| Crystal | Space group | Case | Method | Remark | Electron work function [eV] | measured |
|---|---|---|---|---|---|---|
| Zr2NiSi2 | No. 12 | (010) facet, 5.8 Å thick film | EV93 | - | 3.64 | - |
| LaAuGe | No. 187 | (11-20) facet, 8.8 Å thick film | HSE06 | - | 3.52 | - |
| Sc2PdCu2 | No. 127 | (100) facet, 13.7 Å thick film | PBEsol | - | 3.20 | - |
| BaIn3Bi | - | thin (100)-oriented layer, ca. 7 Å thick | PBEsol | - | 3.61 | - |
| Sr2RhGa6 | - | thin (10-10)-oriented layer, thickness: approx. 10 Å, indexing: ordered cell, substitution: Sn for outermost Ga | PBEsol | - | 3.16 | - |
| Ba2CuN2 | No. 139 | (100) facet, 8.0 Å thick film | TASK | - | 0.84 | - |
| GdCu | - | thin (110)-oriented layer, ca. 12 Å thick, outermost copper exchanged for magnesium | PBEsol | - | 3.85 | - |
| RuPt3 | No. 123 | (110) facet, 3.9 Å thick film | HSE06 | - | 5.66 | - |
| In3Ga2Te5 | No. 139 | (001) facet, 15.0 Å thick film | PBEsol | - | 4.51 | - |
| IrSbAs | No. 14 | (110) facet, 8.5 Å thick film | optB86b-vdW | - | 4.71 | - |
| Sc6SeS5 | No. 12 | (010) facet, 11.0 Å thick film | r2SCAN+SOC | - | 2.77 | - |
| rutile-type RuO2 | - | (100) facet, 6.7 Å thick film | r2SCAN | - | 5.78 | RuO2 (tetragonal, P42/mnm): work function = 5.2 eV |
| Ti5WRu4 | No. 123 | (110) facet, 8.6 Å thick film | optB88-vdW | - | 4.28 | - |
| Ca5Mg4Y | No. 123 | (110) facet, 8.2 Å thick film | LDA | - | 2.17 | - |
| HfAgGe2 | No. 129 | (101) facet, 10.7 Å thick film | v2-sregTM | - | 4.88 | - |
| Hf4VN4 | No. 87 | (110) facet, 14.6 Å thick film | HSE06 | - | 2.74 | - |
| Mg4Au3Ga | P4/mmm | (110) surface, 6.9 Å film | HSE06 | - | 4.00 | - |
| scheelite-type UGeO4 | - | (001) facet, 5.5 Å thick film | PBEsol | doubtful | 4.17 | - |
| MoNi2 | No. 191 | (11-20) facet, 10.1 Å thick film | PBEsol | - | 5.00 | - |
| Zr4C2TeSe | No. 187 | (11-20) facet, 8.7 Å thick film | LDA | - | 4.06 | - |
| TiVW | P4/nmm | (100) surface, 10.8 Å film | r2SCAN | - | 3.79 | - |
| Au5Ag6Ga | - | (001) film, about 12 Å thick ({110} on the underlying tetragonal axes), with Cd for the outermost Ag | r2SCAN | doubtful | 4.30 | - |
| Ti3MoC3 | No. 63 | (001) facet, 4.3 Å thick film | LDA | - | 4.27 | - |
| FeCoPt | No. 187 | (11-20) facet, 8.2 Å thick film | PBEsol | - | 5.02 | - |
| NbPt2 | No. 139 | (110) facet, 9.6 Å thick film | PBEsol | - | 4.92 | - |
| VMoMnFeAl | No. 160 | (11-20) facet, 6.1 Å thick film | HSE06 | - | 4.78 | - |
| Sc4Ni2ZnGa | No. 166 | (10-10) facet, 6.6 Å thick film | HSE06 | - | 3.31 | - |
| Zr2Zn2GaAl | - | thin (11-20)-oriented layer, ca. 8 Å thick | PBEsol | - | 4.46 | - |
| CaCo2P2 | - | thin (100)-oriented layer, thickness: approx. 8 Å, indexing: ordered cell, substitution: Ba for outermost Ca | PBEsol | - | 3.06 | - |
| Zr2TiCu | - | thin (110)-oriented layer, ca. 11 Å thick | LDA | - | 4.06 | - |
| Y2ScCu3 | No. 123 | (110) facet, 9.5 Å thick film | r2SCAN | - | 3.30 | - |
| Ta5VMo4 | P4/mmm | (110) surface, 6.8 Å film | HSE06 | - | 4.87 | - |